| Compound | Space group | Case | Functional | Remark | Result |
|---|---|---|---|---|---|
| β-Ga2O3 | C2/m | Hf on Ga's site next to interstitial O, in its lowest form at each charge | HSE | the pair may not be bound; the supercell may bias an open shell's anisotropy; not checked against measurements | ΔEf (q = +2, EF = E_VBM) at a hydrostatic volume change ΔV/V0 = -1.5% 269 meV; ΔEf (q = +2, EF = E_VBM) at a hydrostatic volume change ΔV/V0 = +1.5% -262 meV; ΔE_form (-2% biaxial strain, (001) plane, q = +2, EF at VBM) 525 meV; ΔE_form (+2% biaxial strain, (001) plane, q = +2, EF at VBM) -290 meV; change in defect formation energy at -1% strain under uniaxial stress along [100], charge state +2, Fermi level at the VBM 20 meV; change in defect formation energy at +1% strain under uniaxial stress along [100], charge state +2, Fermi level at the VBM -14 meV |
| corundum (Al2O3) | - | Si_Al-Ge_Al associate, charge-state-specific ground-state geometry | HSE | not checked against measurements | ΔEf (q = -2, EF = E_VBM) at a hydrostatic volume change ΔV/V0 = -1.5% 577 meV; ΔEf (q = -2, EF = E_VBM) at a hydrostatic volume change ΔV/V0 = +1.5% -576 meV; ΔE_form (-2% biaxial strain, (001) plane, q = -2, EF at VBM) 1202 meV; ΔE_form (+2% biaxial strain, (001) plane, q = -2, EF at VBM) -1656 meV; ΔE_form (-1% strain, uniaxial stress ∥ [100], q = -2, EF at VBM, most stable orientation) 206 meV; ΔE_form (+1% strain, uniaxial stress ∥ [100], q = -2, EF at VBM, most stable orientation) -295 meV |
| monoclinic HfO2 | - | W_Hf-Lu_Hf associate, charge-state-specific ground-state geometry | HSE | the supercell may bias an open shell's anisotropy; not checked against measurements | ΔEf (q = -1, EF = E_VBM) at a hydrostatic volume change ΔV/V0 = -1.5% 61 meV; ΔEf (q = -1, EF = E_VBM) at a hydrostatic volume change ΔV/V0 = +1.5% -42 meV; ΔE_form (-2% biaxial strain, (001) plane, q = -1, EF at VBM) 174 meV; ΔE_form (+2% biaxial strain, (001) plane, q = -1, EF at VBM) -147 meV; change in defect formation energy at -1% strain under uniaxial stress along [100], charge state -1, Fermi level at the VBM 60 meV; change in defect formation energy at +1% strain under uniaxial stress along [100], charge state -1, Fermi level at the VBM -59 meV |
| wurtzite ZnO | P63mc | N on O's site next to Na on Zn's site, in its lowest form at each charge | HSE | not checked against measurements | ΔEf (q = -1, EF = E_VBM) at a hydrostatic volume change ΔV/V0 = -1.5% 89 meV; ΔEf (q = -1, EF = E_VBM) at a hydrostatic volume change ΔV/V0 = +1.5% -93 meV; ΔE_form (-2% biaxial strain, (001) plane, q = -1, EF at VBM) 168 meV; ΔE_form (+2% biaxial strain, (001) plane, q = -1, EF at VBM) -189 meV; ΔE_form (-1% strain, uniaxial stress ∥ [100], q = -1, EF at VBM, most stable orientation) 7 meV; ΔE_form (+1% strain, uniaxial stress ∥ [100], q = -1, EF at VBM, most stable orientation) -43 meV |
| cubic GaSb | - | V_Sb-Zn_Ga associate, charge-state-specific ground-state geometry | HSE | not checked against measurements | formation energy relative to the unstrained crystal at -1.5% hydrostatic volume strain, defect charge 0 -84 meV; formation energy relative to the unstrained crystal at +1.5% hydrostatic volume strain, defect charge 0 64 meV; E_f(ε) − E_f(0) for charge state q = 0, biaxial strain ε = -2% in the (001) plane, most favorable orientation -308 meV; E_f(ε) − E_f(0) for charge state q = 0, biaxial strain ε = +2% in the (001) plane, most favorable orientation 4 meV; strain-induced shift in formation energy for the lowest-energy defect orientation, uniaxial stress along [110], -1% strain, q = 0 -122 meV; strain-induced shift in formation energy for the lowest-energy defect orientation, uniaxial stress along [110], +1% strain, q = 0 -3 meV |
| hexagonal La2O3 | P-3m1 | N on O's site next to Zr on La's site, in its lowest form at each charge | HSE | the supercell may bias an open shell's anisotropy; not checked against measurements | ΔEf (q = +3, EF = E_VBM) at a hydrostatic volume change ΔV/V0 = -1.5% 50 meV; ΔEf (q = +3, EF = E_VBM) at a hydrostatic volume change ΔV/V0 = +1.5% -60 meV; ΔE_form (-2% biaxial strain, (001) plane, q = +3, EF at VBM) 161 meV; ΔE_form (+2% biaxial strain, (001) plane, q = +3, EF at VBM) 69 meV; ΔE_form (-1% strain, uniaxial stress ∥ [100], q = +3, EF at VBM, most stable orientation) 92 meV; ΔE_form (+1% strain, uniaxial stress ∥ [100], q = +3, EF at VBM, most stable orientation) 13 meV |
| ordered Hf0.5Zr0.5O2 | Pc | La_Hf-Al_Hf associate, alloy with ordered site occupancies, energetically preferred defect structure taken separately for each charge | HSE | not checked against measurements | ΔEf (q = -2, EF = E_VBM) at a hydrostatic volume change ΔV/V0 = -1.5% 200 meV; ΔEf (q = -2, EF = E_VBM) at a hydrostatic volume change ΔV/V0 = +1.5% -203 meV; ΔE_form (-2% biaxial strain, (001) plane, q = -2, EF at VBM) 236 meV; ΔE_form (+2% biaxial strain, (001) plane, q = -2, EF at VBM) -351 meV; change in defect formation energy at -1% strain under uniaxial stress along [100], charge state -2, Fermi level at the VBM -1 meV; change in defect formation energy at +1% strain under uniaxial stress along [100], charge state -2, Fermi level at the VBM -12 meV |
| diamond cubic Si | Fd-3m | Zn_Si-Sn_Si associate, charge-state-specific ground-state geometry | HSE | the spin is unsure | formation energy relative to the unstrained crystal at -1.5% hydrostatic volume strain, defect charge 0 119 meV; formation energy relative to the unstrained crystal at +1.5% hydrostatic volume strain, defect charge 0 -120 meV; E_f(ε) − E_f(0) for charge state q = 0, biaxial strain ε = -2% in the (001) plane, most favorable orientation 16 meV; E_f(ε) − E_f(0) for charge state q = 0, biaxial strain ε = +2% in the (001) plane, most favorable orientation -315 meV; strain-induced shift in formation energy for the lowest-energy defect orientation, uniaxial stress along [110], -1% strain, q = 0 -66 meV; strain-induced shift in formation energy for the lowest-energy defect orientation, uniaxial stress along [110], +1% strain, q = 0 -103 meV |
| rhombohedral LaAlO3 | R-3c | Ti on Al's site, in its lowest form at each charge | HSE | rough, as the host's stress is far from linear; not checked against measurements | ΔEf (q = +1, EF = E_VBM) at a hydrostatic volume change ΔV/V0 = -1.5% 105 meV; ΔEf (q = +1, EF = E_VBM) at a hydrostatic volume change ΔV/V0 = +1.5% -99 meV; ΔE_form (-2% biaxial strain, (001) plane, q = +1, EF at VBM) 245 meV; ΔE_form (+2% biaxial strain, (001) plane, q = +1, EF at VBM) -116 meV; ΔE_form (-1% strain, uniaxial stress ∥ [100], q = +1, EF at VBM, most stable orientation) 100 meV; ΔE_form (+1% strain, uniaxial stress ∥ [100], q = +1, EF at VBM, most stable orientation) 7 meV |
| cuprite Cu2O | - | N_O-N_O associate, charge-state-specific ground-state geometry | HSE | the spin is unsure; the supercell may bias an open shell's anisotropy; not checked against measurements | ΔEf (q = +1, EF = E_VBM) at a hydrostatic volume change ΔV/V0 = -1.5% -35 meV; ΔEf (q = +1, EF = E_VBM) at a hydrostatic volume change ΔV/V0 = +1.5% 35 meV; strain-induced change in formation energy of the defect in charge state +1 with the Fermi level at the valence band maximum, most favourable orientation, (001) biaxial strain of -2% -68 meV; strain-induced change in formation energy of the defect in charge state +1 with the Fermi level at the valence band maximum, most favourable orientation, (001) biaxial strain of +2% 19 meV; ΔE_form (-1% strain, uniaxial stress ∥ [110], q = +1, EF at VBM, most stable orientation) 2 meV; ΔE_form (+1% strain, uniaxial stress ∥ [110], q = +1, EF at VBM, most stable orientation) 4 meV |
| bixbyite In2O3 | - | Mo_In-C_O associate, charge-state-specific ground-state geometry | HSE | not checked against measurements | ΔEf (q = +3, EF = E_VBM) at a hydrostatic volume change ΔV/V0 = -1.5% 80 meV; ΔEf (q = +3, EF = E_VBM) at a hydrostatic volume change ΔV/V0 = +1.5% -91 meV; strain-induced change in formation energy of the defect in charge state +3 with the Fermi level at the valence band maximum, most favourable orientation, (001) biaxial strain of -2% 39 meV; strain-induced change in formation energy of the defect in charge state +3 with the Fermi level at the valence band maximum, most favourable orientation, (001) biaxial strain of +2% -143 meV; ΔE_form (-1% strain, uniaxial stress ∥ [110], q = +3, EF at VBM, most stable orientation) -4 meV; ΔE_form (+1% strain, uniaxial stress ∥ [110], q = +3, EF at VBM, most stable orientation) -61 meV |
| cubic ZnSe | - | V_Se-Li_Zn associate, charge-state-specific ground-state geometry | HSE | not checked against measurements | ΔEf (q = +1, EF = E_VBM) at a hydrostatic volume change ΔV/V0 = -1.5% 102 meV; ΔEf (q = +1, EF = E_VBM) at a hydrostatic volume change ΔV/V0 = +1.5% -108 meV; strain-induced change in formation energy of the defect in charge state +1 with the Fermi level at the valence band maximum, most favourable orientation, (001) biaxial strain of -2% 146 meV; strain-induced change in formation energy of the defect in charge state +1 with the Fermi level at the valence band maximum, most favourable orientation, (001) biaxial strain of +2% -49 meV; ΔE_form (-1% strain, uniaxial stress ∥ [110], q = +1, EF at VBM, most stable orientation) 63 meV; ΔE_form (+1% strain, uniaxial stress ∥ [110], q = +1, EF at VBM, most stable orientation) -17 meV |
| ZrSiO4 | I41/amd | Al on Si's site next to F on O's site, in its lowest form at each charge | HSE | the supercell may bias an open shell's anisotropy; not checked against measurements | ΔEf (q = +1, EF = E_VBM) at a hydrostatic volume change ΔV/V0 = -1.5% 107 meV; ΔEf (q = +1, EF = E_VBM) at a hydrostatic volume change ΔV/V0 = +1.5% -105 meV; ΔE_form (-2% biaxial strain, (001) plane, q = +1, EF at VBM) 97 meV; ΔE_form (+2% biaxial strain, (001) plane, q = +1, EF at VBM) -60 meV; ΔE_form (-1% strain, uniaxial stress ∥ [100], q = +1, EF at VBM, most stable orientation) 18 meV; ΔE_form (+1% strain, uniaxial stress ∥ [100], q = +1, EF at VBM, most stable orientation) -22 meV |
| alpha-quartz SiO2 | P3221 | S_O-C_O associate, charge-state-specific ground-state geometry | HSE | not checked against measurements | formation energy relative to the unstrained crystal at -1.5% hydrostatic volume strain, defect charge 0 28 meV; formation energy relative to the unstrained crystal at +1.5% hydrostatic volume strain, defect charge 0 -16 meV; strain-induced shift in formation energy under -2% in-plane biaxial strain on (001), charge state q = 0 31 meV; strain-induced shift in formation energy under +2% in-plane biaxial strain on (001), charge state q = 0 36 meV; strain-induced shift in formation energy for the lowest-energy defect orientation, uniaxial stress along [100], -1% strain, q = 0 -25 meV; strain-induced shift in formation energy for the lowest-energy defect orientation, uniaxial stress along [100], +1% strain, q = 0 -51 meV |
| rock salt TaC | - | Pd_Ta center | GGA-PBEsol | not checked against measurements | ΔE^f (hydrostatic, ΔV/V0 = -1.5%) 30 meV; ΔE^f (hydrostatic, ΔV/V0 = +1.5%) -35 meV; change in defect formation energy at -2% biaxial strain in the (001) plane -24 meV; change in defect formation energy at +2% biaxial strain in the (001) plane -140 meV; ΔEf at -1% strain under uniaxial stress along [100] 4 meV; ΔEf at +1% strain under uniaxial stress along [100] -30 meV |
| monoclinic ZrO2 | P21/c | Nb on Zr's site next to a vacancy of O, in its lowest form at each charge | HSE | the supercell may bias an open shell's anisotropy; not checked against measurements | ΔEf (q = -1, EF = E_VBM) at a hydrostatic volume change ΔV/V0 = -1.5% -4 meV; ΔEf (q = -1, EF = E_VBM) at a hydrostatic volume change ΔV/V0 = +1.5% 19 meV; ΔE_form (-2% biaxial strain, (001) plane, q = -1, EF at VBM) 46 meV; ΔE_form (+2% biaxial strain, (001) plane, q = -1, EF at VBM) -102 meV; change in defect formation energy at -1% strain under uniaxial stress along [100], charge state -1, Fermi level at the VBM 36 meV; change in defect formation energy at +1% strain under uniaxial stress along [100], charge state -1, Fermi level at the VBM -37 meV |
| C | Fd-3m | Al on C's site next to Ge on C's site, in its lowest form at each charge | HSE | - | ΔEf (q = +1, EF = E_VBM) at a hydrostatic volume change ΔV/V0 = -1.5% 768 meV; ΔEf (q = +1, EF = E_VBM) at a hydrostatic volume change ΔV/V0 = +1.5% -753 meV; strain-induced change in formation energy of the defect in charge state +1 with the Fermi level at the valence band maximum, most favourable orientation, (001) biaxial strain of -2% 1930 meV; strain-induced change in formation energy of the defect in charge state +1 with the Fermi level at the valence band maximum, most favourable orientation, (001) biaxial strain of +2% -1534 meV; ΔE_form (-1% strain, uniaxial stress ∥ [110], q = +1, EF at VBM, most stable orientation) 328 meV; ΔE_form (+1% strain, uniaxial stress ∥ [110], q = +1, EF at VBM, most stable orientation) -531 meV |
| zinc blende GaP | - | Nb_Ga center, charge-state-specific ground-state geometry | HSE | not checked against measurements | formation energy relative to the unstrained crystal at -1.5% hydrostatic volume strain, defect charge 0 63 meV; formation energy relative to the unstrained crystal at +1.5% hydrostatic volume strain, defect charge 0 -61 meV; E_f(ε) − E_f(0) for charge state q = 0, biaxial strain ε = -2% in the (001) plane, most favorable orientation 85 meV; E_f(ε) − E_f(0) for charge state q = 0, biaxial strain ε = +2% in the (001) plane, most favorable orientation -101 meV; strain-induced shift in formation energy for the lowest-energy defect orientation, uniaxial stress along [110], -1% strain, q = 0 21 meV; strain-induced shift in formation energy for the lowest-energy defect orientation, uniaxial stress along [110], +1% strain, q = 0 -24 meV |
| wurtzite AlN | - | O_N-Ca_Al associate, charge-state-specific ground-state geometry | HSE | not checked against measurements | ΔEf (q = +1, EF = E_VBM) at a hydrostatic volume change ΔV/V0 = -1.5% 208 meV; ΔEf (q = +1, EF = E_VBM) at a hydrostatic volume change ΔV/V0 = +1.5% -205 meV; ΔE_form (-2% biaxial strain, (001) plane, q = +1, EF at VBM) 302 meV; ΔE_form (+2% biaxial strain, (001) plane, q = +1, EF at VBM) -335 meV; ΔE_form (-1% strain, uniaxial stress ∥ [100], q = +1, EF at VBM, most stable orientation) 24 meV; ΔE_form (+1% strain, uniaxial stress ∥ [100], q = +1, EF at VBM, most stable orientation) -71 meV |
| Si2N2O | Cmc21 | P_Si-B_Si associate, charge-state-specific ground-state geometry | HSE | the pair may not be bound; not checked against measurements | ΔEf (q = -2, EF = E_VBM) at a hydrostatic volume change ΔV/V0 = -1.5% 11 meV; ΔEf (q = -2, EF = E_VBM) at a hydrostatic volume change ΔV/V0 = +1.5% 12 meV; ΔE_form (-2% biaxial strain, (001) plane, q = -2, EF at VBM) 185 meV; ΔE_form (+2% biaxial strain, (001) plane, q = -2, EF at VBM) -31 meV; change in defect formation energy at -1% strain under uniaxial stress along [100], charge state -2, Fermi level at the VBM -4 meV; change in defect formation energy at +1% strain under uniaxial stress along [100], charge state -2, Fermi level at the VBM -2 meV |
| β-Si3N4 | - | Hf_Si-C_Si associate, charge-state-specific ground-state geometry | HSE | the supercell may bias an open shell's anisotropy; not checked against measurements | ΔEf (q = -1, EF = E_VBM) at a hydrostatic volume change ΔV/V0 = -1.5% 144 meV; ΔEf (q = -1, EF = E_VBM) at a hydrostatic volume change ΔV/V0 = +1.5% -151 meV; ΔE_form (-2% biaxial strain, (001) plane, q = -1, EF at VBM) 466 meV; ΔE_form (+2% biaxial strain, (001) plane, q = -1, EF at VBM) -616 meV; ΔE_form (-1% strain, uniaxial stress ∥ [100], q = -1, EF at VBM, most stable orientation) -63 meV; ΔE_form (+1% strain, uniaxial stress ∥ [100], q = -1, EF at VBM, most stable orientation) -295 meV |
| wurtzite BeO | - | V_Be-B_Be associate, charge-state-specific ground-state geometry | HSE | not checked against measurements | ΔEf (q = -1, EF = E_VBM) at a hydrostatic volume change ΔV/V0 = -1.5% 16 meV; ΔEf (q = -1, EF = E_VBM) at a hydrostatic volume change ΔV/V0 = +1.5% -23 meV; ΔE_form (-2% biaxial strain, (001) plane, q = -1, EF at VBM) -15 meV; ΔE_form (+2% biaxial strain, (001) plane, q = -1, EF at VBM) -166 meV; ΔE_form (-1% strain, uniaxial stress ∥ [100], q = -1, EF at VBM, most stable orientation) 5 meV; ΔE_form (+1% strain, uniaxial stress ∥ [100], q = -1, EF at VBM, most stable orientation) -32 meV |
| diamond-cubic Ge | - | Os_Ge center, charge-state-specific ground-state geometry | HSE | a charge isn't stable at this strain | ΔEf (q = -1, EF = E_VBM) at a hydrostatic volume change ΔV/V0 = -1.5% -12 meV; ΔEf (q = -1, EF = E_VBM) at a hydrostatic volume change ΔV/V0 = +1.5% 11 meV; strain-induced change in formation energy of the defect in charge state -1 with the Fermi level at the valence band maximum, most favourable orientation, (001) biaxial strain of +2% -224 meV; ΔE_form (-1% strain, uniaxial stress ∥ [110], q = -1, EF at VBM, most stable orientation) -93 meV; ΔE_form (+1% strain, uniaxial stress ∥ [110], q = -1, EF at VBM, most stable orientation) -86 meV |